DFT results

R-3m RbSmSe2(10-14) on C2/m SrBi2O4(100) was studied in r2SCAN+rVV10 with HSE06 band edges (remark: 4f levels left out), where its valence band step from the substrate to the film equals 1.03 eV and its conduction band step from the substrate to the film equals 0.01 eV.
the AlGaAs (Al fraction 0.75)–AlGaAs (Al fraction 0.375) heterointerface, strained to AlAs (001) was studied in HSE06+SOC, where its conduction band step from the first layer to the second layer equals 0.042 eV, its valence band step from the second layer to the first layer equals -0.227 eV, its theoretical band gap of the first layer equals 1.971 eV and its theoretical band gap of the second layer equals 1.786 eV.
Within a dielectric-dependent hybrid+SOC, BiInO3/SrSnO3 on KTaO3(001) is found to have a valence band step from the second layer to the first layer of 1.497 eV, a theoretical band gap of the first layer of 3.575 eV and a theoretical band gap of the second layer of 4.530 eV.
Within r²SCAN, P0.7Y0.3O2.2/GaN (remark: a learned potential made the glass) is found to have a dielectric film density of 2.686 g/cc and an ε_inf (insulator) of 2.313.